Computed values

YPO4, slab model of the (100) surface, ca. 10 Å thick; WC; electron affinity χ: 2.26 eV
molysite (FeCl3) (space group R-3), two-dimensional structure, 2L; DFT (LDA) (remark: not the ground state); electron affinity χ: 6.89 eV
SrLiSb (space group Pnma), (010)-oriented surface, 7.1 Å slab; DFT-PBEsol; electron affinity χ: 2.14 eV
beta-Si3N4, (0001)-oriented surface, 4.4 Å slab; DFT (LDA); electron affinity χ: 4.86 eV; vs experiment: Si3N4 (amorphous): electron affinity 2 eV
HfO2 (space group Pca21), (100) surface, 10.5 Å film; PW91; electron affinity χ: 2.82 eV; vs experiment: HfO2 (phase not stated): electron affinity 2.7 eV
Ga2PAs (space group P3m1), (11-20)-oriented surface, 3.9 Å slab; DFT-PBEsol; electron affinity χ: 3.84 eV
GaInSTe (space group Pmn2_1), (100)-oriented surface, 8.2 Å slab; DFT-PBEsol; electron affinity χ: 4.94 eV
MoWSe4 (space group Pmma), two-dimensional structure, 2L; DFT-PBEsol; electron affinity χ: 3.97 eV